First-principles data

ordered In₀.₆₂₅Ga₀.₃₇₅Se (space group C2, No. 5)
functional: DFT-PBEsol
mean distance between the Se site and its first-shell neighbors: 2.713 Å

ordered K₀.₅Na₀.₅HSe (space group Pm, No. 6)
functional: DFT-PBE
mean distance between the Se site and its first-shell neighbors: 1.488 Å

SiSeBr₂ (space group C2/m, No. 12)
functional: rVV10
mean distance between the Se site and its first-shell neighbors: 2.263 Å

HfZrSe4 (space group P21/m)
functional: DFT-PBEsol
mean distance between the Se site and its first-shell neighbors: 3.025 Å

ordered InGa₀.₅Al₀.₅Se₃ (space group R3, No. 146)
functional: DFT-PBE
remark: doubtful: the result may have an error that comes from the set-up or the analysis
mean distance between the Se site and its first-shell neighbors: 2.660 Å

AuBiSe₄ (space group P2/m, No. 10)
functional: DFT-PBEsol
mean distance between the Se site and its first-shell neighbors: 2.906 Å

ordered K₃Ta₀.₅Nb₀.₅Se₈ (space group C2, No. 5)
functional: DFT-PBE
mean distance between the Se site and its first-shell neighbors: 2.384 Å

BiSbSe₃ (space group Cm, No. 8)
functional: PBE+D3(BJ)
mean distance between the Se site and its first-shell neighbors: 2.939 Å

Ge₂Sb₂Se₅ (space group Cm, No. 8)
functional: DFT (r2SCAN)
mean distance between the Se site and its first-shell neighbors: 2.889 Å

Hf₂TiVSe₈ (space group Pm, No. 6)
functional: DFT-PBE
mean distance between the Se site and its first-shell neighbors: 2.568 Å

ordered Ta₁.₅Nb₀.₅Se₅ (space group Cm, No. 8)
functional: DFT-PBEsol
mean distance between the Se site and its first-shell neighbors: 2.524 Å

Ta₂Nb₄Se₁₅ (space group Cm, No. 8)
functional: DFT (r2SCAN)
mean distance between the Se site and its first-shell neighbors: 2.620 Å